Compound, Symmetry, Case, Method, Remark, Result
monoclinic HfTe6TiZr, Cm, -, rev-vdW-DF2, -, cell volume per atom 28.7 A^3/atom
InAl5P6, C222, "neutral P-on-Al antisite (site 2 of 3), 24-atom cell", DFT-PBEsol, doubtful, net spin magnetisation per cell 0.108 μB; maximum site-projected spin moment 0.014 μB
orthorhombic BCuIr, Fdd2, "(100) surface, d_slab = 8.6 Å", MS-PBEl, -, work function Φ 4.94 eV
Al4Ir2Mn, -, "thin (0001)-oriented layer, ca. 13 Å thick, in the ordered crystal's own setting", HSE03, -, mean density of states in a window of roughly ±0.2 eV centred on E_F 0.331 states/eV per atom; spin polarization around the Fermi energy -44.11 %; maximum site-projected spin moment 3.861 μB
Al3Au2NiSc2Zr, -, "thin (010)-oriented layer, ~12 Å thick ({10-10} of the parent hexagonal lattice), outermost Au replaced by Ag", HSE12s, -, calculated energy gap 0.00 eV
LaH2I, R-3m, "sheet, 1 layer", SevenNet-0+D3(BJ) (machine-learned potential), -, E_form -1.14 eV/atom
monoclinic Nb9Se2Te4, C2/m, -, rev-vdW-DF2, "doubtful: the average over energy may be far from the value at the Fermi level itself, and can even change the other way", mean density of states in a window of roughly ±0.4 eV centred on E_F 0.558 states/eV per atom
monoclinic Ni2TaTe3, P21/m, "two-dimensional structure, 1L", r2SCAN+D3(BJ), -, mean density of states in a window of roughly ±0.2 eV centred on E_F 0.389 states/eV per atom
orthorhombic Ir2SiZr, Cmcm, "(001) surface, d_slab = 3.4 Å", DFT-r2SCAN, -, mean density of states in a window of roughly ±0.2 eV centred on E_F 1.414 states/eV per atom
tetragonal Mo3Ta2Ti, P4/mmm, "neutral molybdenum-site vacancy (next to 8 Ta), 24-atom host supercell, chemical potentials taken from the elemental phases", mBEEF, doubtful: it includes the strain energy of another functional's geometry, energy of formation 3.35 eV
V5Mo2, -, "(100) film, about 9 Å thick ({332} on the underlying cubic axes), with Cr for the outermost V", DFT-r2SCAN, -, work function Φ 4.12 eV
hexagonal FeGa3Mg2, P63/mmc, "(10-10) surface, d_slab = 9.0 Å", DFT (LDA), -, mean density of states in a window of roughly ±0.2 eV centred on E_F 0.508 states/eV per atom; spin polarization around the Fermi energy -20.59 %; maximum site-projected spin moment 1.301 μB
TaWSe2Te2, P3m1, "neutral Ta vacancy (next to 3 Se and 3 Te), 36-atom cell", DFT-HSE06, -, mean density of states in a window of roughly ±0.4 eV centred on E_F 0.271 states/eV per atom
tetragonal Al2Ni2PtRu, P4mm, "neutral aluminum antisite on the nickel site (13-fold site), 24-atom host supercell, chemical potentials taken from the elemental phases", DFT-HSE06, doubtful: it includes the strain energy of another functional's geometry, energy of formation -0.77 eV
orthorhombic CsHfTe5U, Pmma, -, PET-OMat-S (machine-learned potential), -, isotropic shear modulus μ (Hill approximation) 9.28 GPa; E_Hill 22.98 GPa; highest zone-center phonon frequency of the computed cell 171.5 1/cm; VRH Poisson's ratio 0.238; v_L (polycrystal) 2.003 km s⁻¹; v_t (polycrystal) 1.174 km s⁻¹
trigonal BiK3O9Ta2, P-3m1, "tantalum-site tungsten, 1 out of 4", DFT-r2SCAN, -, net spin magnetisation per cell 1 μB; maximum site-projected spin moment 0.219 μB